Computed values

crystal & system & theory & remark & free-surface segregation energy from an interstitial site in bulk Ir (negative if bound) (solute at its most stable site on either fracture surface) [eV] \\
\hline
fcc Ir Σ7 (321)[$\bar{1}$11] symmetrical tilt boundary containing H & one solute atom per 0.83 nm² & r2SCAN & not checked against measurements & -1.91 \\